Formula; Symmetry; Functional; Interband part of Im ε(ω) at a photon energy of 0.5 eV; Interband part of Im ε(ω) at a photon energy of 0.75 eV; Interband part of Im ε(ω) at a photon energy of 1 eV; Interband part of Im ε(ω) at a photon energy of 1.25 eV; Interband part of Im ε(ω) at a photon energy of 1.5 eV; Interband part of Im ε(ω) at a photon energy of 2 eV
Rh2NiGa; Fm-3m; DFT (r2SCAN); 8.2; 11; 25; 45; 40; 36